First-principles data

When a Si atom (bonded to 3 C and N; Si-C 1.86 to 1.88 Å, Si-N 1.88 Å) of intact adsorbed SiMe3(NHSiMe3) on bare β-Si3N4(0001) (coverage 0.67 per nm²) is calculated with r2SCAN on r2SCAN+rVV10 geometries (remark: the surface is metastable, as it has a lower form; at best metastable, as a reacted form is lower), the Q_Bader of Si (ground state) is 2.81 e, the q_Bader(Si) with the core hole (hole charge included) is 1.93 e and the Bader electrons gained by the adsorbate upon core-hole creation (overestimates the charge transfer) is 0.16.